First-principles data

SiO2(101) (α-cristobalite, 4.9 single silanols/nm²), band of the bend of OH bonded to Si (the higher in wavenumber of 2 such; one mode per cell) at the reacting site after the step Zn-O-H* + Hf(NMe2)4 → Zn-O-Hf(NMe2)3* + HNMe2 (earlier: ZnMe2 binds at O-H and loses Me as CH4, then H2O replaces the grafted group's Me with OH, releasing CH4), 1.6 nm² cell by GGA-PBEsol (remark: not checked against measurements; the product may have lower forms) → absolute IR intensity A per cell (E-field perpendicular to the surface) 26 km/mol
β-Si3N4(0001) covered with NH2 (6.0 nm⁻²) and NH (6.0 nm⁻²), band of the antisymmetric N-H stretch of weakly hydrogen-bonded NH2 bonded to Si (one mode per cell) at the reacting site after the step N-H* + RuCp2 → N-Ru(C5H5)* + CpH, 1.5 nm² cell by r²SCAN+rVV10 (remark: not checked against measurements; the product may have lower forms) → absolute IR intensity A per cell (E-field perpendicular to the surface) 13 km/mol
Si(100)-p(2×2) (clean, buckled dimers), band of the rock of CH3 bonded to Si (mixed with the antisymmetric Si-C stretch of CH3 bonded to Si; the 2nd highest in wavenumber of 3 such; 2 modes per cell) at the reacting site after the step SiMe3(NMe2) → SiMe3* + NMe2*, 1.2 nm² cell by r²SCAN+rVV10 (remark: not checked against measurements; the product may have lower forms) → absolute IR intensity A per cell (E-field perpendicular to the surface) 1.4 km/mol
amorphous InGaZnO4 with a surface OH density of 6.9 nm⁻², band of the Ga-O stretch of O bonded to Al, Ga and In (mixed with the Al-O stretch of O bonded to Al, Ga and In; skeletal bend at In bonded to five O; one mode per cell) at the reacting site after the step O-H* + AlMe3 → O-AlMe2* + CH4, 1.2 nm² cell by r²SCAN+rVV10 (remark: not checked against measurements; one small patch, and a learned potential made the glass; the product may have lower forms) → absolute IR intensity A per cell (E-field perpendicular to the surface) 30 km/mol
hydroxylated α-Al2O3(0001) surface with 15.3 bridging OH groups per nm², band of the bend of OH bonded to two Al (the 2nd highest in wavenumber of 3 such; 2 modes per cell) at the reacting site before the step O-H* + SiPh(OMe)3 → O-SiPh(OMe)2* + MeOH, 1.4 nm² cell by rev-vdW-DF2 (remark: not checked against measurements; less sure, as it couples to atoms that were held) → absolute IR intensity A per cell (E-field perpendicular to the surface) 4.7 km/mol
hydroxylated (-111) surface of monoclinic HfO2 with 2.3 terminal OH/nm² and 2.3 bridging OH/nm², band of the skeletal bend at CH bonded to two C and Hf (the lower in wavenumber of 2 such; 4 modes per cell) at the reacting site after the step O-H* + HfCp2Cl2 → O-Hf(C5H5)2Cl* + HCl, 1.3 nm² cell by r²SCAN+rVV10 (remark: not checked against measurements; the product may have lower forms) → absolute IR intensity A per cell (E-field perpendicular to the surface) 3.0 km/mol
clean (0001) surface of ruthenium, band of the up-and-down vibration of H bonded to three Ru (one mode per cell) at the reacting site after the step Et* → CH2=CH2* + H* (earlier: Et is adsorbed alone), 1.0 nm² cell by r²SCAN+rVV10 (remark: not checked against measurements; the product may have lower forms) → absolute IR intensity A per cell (E-field perpendicular to the surface) 0.1 km/mol